Calculated properties

Task: estimate the r2SCAN+SOC result for a chlorine dopant on a boron site in BY (#166) (substitution level 1/14).
Answer: N(E) within ~0.4 eV of EF 0.597 states/eV per atom